r2SCAN meta-GGA gives Al at a Σ17(530)[001] STGB of bcc Mo (replacing molybdenum 1.9 Å from the grain-boundary plane, one solute atom for every 0.87 nm²) (remark: this method missed its lab check) a ΔE_seg (bulk Mo substitutional reference, negative = exothermic segregation) of -0.09 eV.